DFT results

According to HSE06, oxygen vacancy with incorporated fluorine near the interface between amorphous Al2O3 and the amorphous InGaZnO4 beneath it (0.2 Å into the amorphous InGaZnO4 from interface 1) (remark: one site in one model; a lower structure may be missing; not checked against measurements) has a F dissociation energy to interstitial F 6.3 Å into a-InGaZnO4, E_F at the VBM of a-InGaZnO4 of 1.74 eV.